Simulation summary

Compound	Case	Functional	Remark	Apparent activation energy relative to the gas-phase reactant [eV]
bond scission HCHO(a) → CH$_2$(a) + O(a) on Ru(0001) with an ethylbenzene adlayer of 1.3 molecules/nm²	1.59 nm² cell, PhEt: ethylbenzene	rev-vdW-DF2	this method missed its lab check on clean surfaces' barriers; any barrier to entering the layer is left out	-0.50
reaction Rh(MeCp)(chd)* → Rh(cyclo[CH2CHCHCHCHCH])(MeCp)* + H* on Rh(211) precovered with 11.2 H per nm²	1.78 nm² cell, chd: 1,3-cyclohexadiene	optB88-vdW//rev-vdW-DF2	the same calculation in rev-vdW-DF2 missed its lab check on clean surfaces' barriers; the barrier may be too low, as DFT didn't follow the whole path; DFT didn't follow the whole path	-1.94
reaction Ni(dmap)2* → Ni(dmap)* + dmap* on Al/Ni-terminated NiAl(110) precovered with 1.2 dmap per nm²	1.64 nm² cell, dmap: 1-dimethylamino-2-propoxide	rev-vdW-DF2	this method missed its lab check on clean surfaces' barriers; the layer has a lower arrangement that the search missed; the search may have missed a lower arrangement of the layer; any barrier to entering the layer is left out; DFT didn't follow the whole path	-1.44
MoO$_2$F$_2$* → MoO$_2$F* + F* on Mo(110) precovered with 10.7 CO/nm²	1.12 nm² cell	rev-vdW-DF2	this method missed its lab check on clean surfaces' barriers; the barrier may be too high, as the path starts above the reactants' lowest state; the layer rearranges into a higher form than its reference, and a lower one may exist; any barrier to entering the layer is left out	-1.01
the reaction Ir(EtCp)(chd)* → Ir(EtCp)* + chd* on Ir(100)	chd: 1,3-cyclohexadiene	RPBE//rev-vdW-DF2	a much lower path may exist; DFT didn't follow the whole path	3.81
reaction Mo(N(CH3)2)4* → Mo(N(CH3)2)3* + N(CH3)2* on Si-terminated tetragonal MoSi2(112) precovered with 4.8 I per nm²	1.65 nm² cell	rev-vdW-DF2	this method missed its lab check on clean surfaces' barriers; the surface itself rearranges; the layer rearranges into a higher form than its reference, and a lower one may exist; any barrier to entering the layer is left out; only an estimate, as no saddle converged	-0.24
the reaction Ni(acac)2* → Ni(acac)* + acac* on Ni/Si-terminated NiSi(111) precovered with 3.9 CH3 per nm²	1.54 nm² cell, acac: acetylacetonate	rev-vdW-DF2	this method missed its lab check on clean surfaces' barriers; the path may rise further; a lower path may have been missed; any barrier to entering the layer is left out; only an estimate, as no saddle converged; DFT didn't follow the whole path	-1.03
decomposition of SiH$_4$* to SiH$_3$* + H* over silicon-terminated tetragonal WSi$_2$(112) with preadsorbed bromine (6.4 atoms/nm²)	1.24 nm² cell	rev-vdW-DF2	this method missed its lab check on clean surfaces' barriers; the layer has a lower arrangement that the search missed; the surface itself rearranges	0.60
elementary step RuH$_2$(PF$_3$)$_4$* ⟶ RuH$_2$(PF$_3$)$_3$* + PF$_3$* on RuAl(100) (Al termination) precovered with 4.3 C$_2$H$_5$/nm²	1.61 nm² cell	optB88-vdW//rev-vdW-DF2	the same calculation in rev-vdW-DF2 missed its lab check on clean surfaces' barriers; the barrier may be too high, as the path starts above the reactants' lowest state	0.60
reaction Ni(CH2CHCH2)(Cp)* → Ni(Cp)* + CH2CHCH2* on Si-terminated NiSi2(111) precovered with 5.2 I per nm²	1.15 nm² cell	optB88-vdW//rev-vdW-DF2	the same calculation in rev-vdW-DF2 missed its lab check on clean surfaces' barriers; any barrier to entering the layer is left out	-0.53